Computed values

compound & space group & theory & mean nearest-neighbour (NN) distance of palladium for a coordination number of 9 [Å] & mean nearest-neighbour (NN) distance of nickel for a coordination number of 9 [Å] \\
\hline
monoclinic Sr$_2$Ni$_5$PdSn & Cm, #8 & r2SCAN & 2.761 & 2.735 \\